First-principles data

Task: estimate the optB86b-vdW result for a neutral Ru-on-Ir antisite defect (RuIr) (next to 12 Ir) in RuIr7 [No. 225] (32-atom supercell, Ir-rich conditions) (remark: doubtful: it includes the strain energy of another functional's geometry).
Answer: defect formation enthalpy ΔHf -0.12 eV

Q: What does r2SCAN give for the CdGeN2 (110) surface [No. 122] (film thickness 3.5 Å)?
A: The electron affinity (EA) is 4.02 eV.

Task: estimate the r2SCAN result for a neutral Ge-on-Si antisite defect (GeSi) (site 5 of 7) in GeSi7C7Sn [No. 8] (48 atoms/cell).
Answer: mean radial displacement of the defect's first coordination shell (positive outward) 0.072 Å and maximum host-atom displacement Δr_max 0.080 Å

Task: estimate the vdW-DF result for a sheet of NbMo2Se4Te2 [Cm] (1 layer) (remark: doubtful: it includes the strain energy of another functional's geometry).
Answer: formation energy from the elements -0.39 eV per atom

Task: estimate the r2SCAN result for an In-for-Al substitution (InAl) in Rh5Al [No. 65] (1 of 6 replaced).
Answer: energy of substitution 1.35 eV

Task: estimate the OFR2 result for Sb substituting for As (site 2 of 2) in Y8GeAs4S3 [R-3m] (1 in 8) (remark: doubtful: it includes the strain energy of another functional's geometry).
Answer: energy of substitution 1.26 eV

Q: What does r2SCAN give for a neutral Hf monovacancy (VHf) in HfSb2 [No. 129] (24 atoms/cell)?
A: The density of states within about 0.4 eV of the Fermi energy is 0.419 states/eV per atom.

Task: estimate the PBEsol result for Na2CdGeO4 [I-4].
Answer: cell parameter a 5.138 Å, c-axis lattice parameter 8.811 Å, D_calc 4.212 g/cm^3, average distance from each atom to its closest neighbor 1.959 Å and shortest interatomic contact 1.774 Å

Task: estimate the PBEsol result for a (100) film of Mg3Si2 (t ≈ 8 Å, outermost Mg atoms replaced with Li).
Answer: WF 3.67 eV

Task: estimate the r2SCAN+D3(BJ) result for the (0001) surface of Rh2Pd3 [R-3m] (11.1 Å film).
Answer: density of states within about 0.2 eV of the Fermi energy 2.254 states/eV per atom

Q: What does LDA give for HfTiSe4 [No. 10] (remark: doubtful: it includes the strain energy of another functional's geometry)?
A: The energy of mixing ΔE_mix (reference states: HfSe2 and TiSe2, both in space group P-3m1) is 18.98 meV/atom.

Q: What does r2SCAN give for the YWN3 (010) surface [No. 12] (film thickness 7.1 Å)?
A: The electron affinity (EA) is 3.57 eV.